DFT (LDA) run on Ir2CoAl (P3m1), (11-20) surface, 6.8 Å film finished: DOS near E_F (about ±0.2 eV) = 1.206 states/eV per atom, spin polarization near the Fermi level = -23.58 %, largest atomic spin magnetic moment = 1.293 μB
r²SCAN-L run on β-TaNO, substitutional selenium impurity at the tantalum site, 1 of 8 replaced finished: net spin magnetization integrated over the cell = 1 μB, largest atomic spin magnetic moment = 0.389 μB
rVV10 run on ordered W₀.₇₅Mo₀.₂₅S₁.₂₅Te₀.₇₅ (No. 6), neutral vacancy on the tellurium sublattice (site 2 of 3), relative to the pure elements, supercell of 24 atoms finished: defect formation energy = 1.9 eV
r²SCAN+rVV10 run on RhNi₄CuAl₆ (No. 38), neutral nickel-on-aluminum antisite defect (next to 6 Al, 6 Ni and 2 Rh), 24 atoms per supercell finished: DOS near E_F (about ±0.4 eV) = 0.439 states/eV per atom
DFT-PBEsol run on PtCu₅Zn₆ (No. 71) finished: bulk modulus B_0 = 146 GPa
DFT-r2SCAN run on CaAgGa₄ (No. 12), (110) face, slab thickness = 10.2 Å finished: DOS near E_F (about ±0.2 eV) = 0.366 states/eV per atom
DFT-HSE06 run on Sc₃Ag₃Te₄Se₂ (No. 12) (remark: doubtful: it includes the strain energy of another functional's geometry) finished: mixing enthalpy with respect to P3̄m1 ScAgTe₂ and P3̄m1 ScAgSe₂ = 5.801 meV per atom
r²SCAN+SOC run on BaAu₄Bi (No. 216), substitutional gallium impurity at the gold site, 1 of 16 replaced (remark: doubtful: it includes the strain energy of another functional's geometry) finished: substitution energy E_sub = 0.0 eV
DFT-PBEsol run on NiAs-type AlAs (No. 194), substitutional lead impurity at the aluminum site, 1 of 18 replaced finished: DOS near E_F (about ±0.4 eV) = 0.255 states/eV per atom
DFT-HSE06 run on TiTa₂Ru₄Al (No. 123), (110) face, slab thickness = 10.9 Å finished: calculated E_g = 0.0 eV
DFT-HSE06 run on BaMn₃As₃ (No. 176), (101̄0) face, slab thickness = 15.0 Å (remark: doubtful: it includes the strain energy of another functional's geometry) finished: surface energy σ = -0.1 J m-2
optB88-vdW run on Li₇TaO₆ (No. 146), substitutional arsenic impurity at the lithium site (site 1 of 3), 1 of 14 replaced (remark: doubtful: it includes the strain energy of another functional's geometry) finished: substitution energy E_sub = 5.9 eV
DFT-HSE06 run on VNiGe (No. 11), (010) face, slab thickness = 12.1 Å finished: work function Φ = 4.6 eV
DFT-r2SCAN run on In4NP3 (P3m1), (11-20) surface, 6.0 Å film finished: avg. NN distance r_NN = 2.368 Å, height difference between the highest and lowest nuclei in the film = 4.643 Å, minimum distance between any two atoms = 2.063 Å
HISS run on Cs₂PdI₂Cl₄ (No. 139), (100) face, slab thickness = 4.0 Å finished: E_vac − E_VBM = 7.5 eV
DFT-PBEsol run on FeCoNi (No. 62) finished: cell volume per atom = 11 Å³ per atom